Simulation summary

With DFT-LDA, we obtain for monoclinic ordered In0.75Ga0.25Te0.75Se0.25 (Cm) (under uniaxial strain of -1.5% in the [010] direction) an electronic density of states near the Fermi level (within about 0.2 eV) of 0.421 states/eV per atom. With DFT (PBEsol), we obtain for tetragonal ordered HfCuSn0.5Si0.5As (P-4m2) an electronic density of states near the Fermi level (within about 0.2 eV) of 0.153 states/eV per atom, a G_Hill of 73.19 GPa, a Hill-averaged Young's modulus of 185.2 GPa, a stiffness matrix element C11 of 234.6 GPa, a stiffness matrix element C12 of 93.38 GPa and a stiffness matrix element C13 of 87.89 GPa. With LAK, we obtain for hcp ruthenium (under uniaxial strain of +0.75% in the [11-20] direction) an electronic density of states near the Fermi level (within about 0.2 eV) of 0.833 states/eV per atom, a Fermi-surface average of v_F of 6.359 10⁵ m/s, an elastic strain energy of 1.167 meV per atom and a uniaxial stress (+ tensile, − compressive) of 3.312 GPa. Calculations on orthorhombic MnCr2Co5 (Cmmm) with r²SCAN+rVV10 yield an electronic density of states near the Fermi level (within about 0.2 eV) of 0.953 states/eV per atom. With hybrid DFT (HSE06), we obtain for hexagonal ZrPd2Sb (P63/mmc) an electronic density of states near the Fermi level (within about 0.2 eV) of 0.464 states/eV per atom. With DFT (PBEsol), we obtain for vanadium dioxide(R) ([001], [100] shear strain component = +4.5%) an electronic density of states near the Fermi level (within about 0.2 eV) of 0.513 states/eV per atom, a spin polarization near the Fermi level of 82.42 %, a largest atomic spin magnetic moment of 1.015 μB, an elastic strain energy of 8.205 meV per atom and a shear stress of 6.015 GPa. With DFT (PBEsol), we obtain for SnSi4C (Imm2) (-3.6% biaxial strain in the (001) plane) an electronic density of states near the Fermi level (within about 0.2 eV) of 0.251 states/eV per atom and a mean in-plane normal stress in the tension-positive convention of -6.066 GPa. With OFR2, we obtain for NbS2 (R-3m) an electronic density of states near the Fermi level (within about 0.2 eV) of 0.640 states/eV per atom and a Fermi-surface average of v_F of 4.157 10⁵ m/s. With DFT (PBEsol), we obtain for hexagonal PuGa2 (P6/mmm) (+1.5% (11-20) biaxial strain) an electronic density of states near the Fermi level (within about 0.2 eV) of 2.071 states/eV per atom, a Fermi-surface average of v_F of 1.378 10⁵ m/s, a spin polarization near the Fermi level of 70.38 %, a largest atomic spin magnetic moment of 5.237 μB, an elastic strain energy of 3.026 meV per atom and a mean in-plane normal stress in the tension-positive convention of 1.974 GPa. Calculations on TiW4 (Fmmm) with DFT (r2SCAN) yield an electronic density of states near the Fermi level (within about 0.2 eV) of 0.612 states/eV per atom. With r²SCAN+rVV10, we obtain for orthorhombic ordered Sb0.5P0.5As2Al2 (Imm2) (at 4 gigapascals) an electronic density of states near the Fermi level (within about 0.2 eV) of 0.261 states/eV per atom. With DFT-LDA, we obtain for tetragonal W2Co3Al (P4/mmm) an electronic density of states near the Fermi level (within about 0.2 eV) of 0.503 states/eV per atom.